Simulation summary

## B2AsP (P-4m2), (2,2) superlattice
GFN1-xTB (tight binding) results
hole effective mass m_h* harmonically averaged over directions: 0.216 m0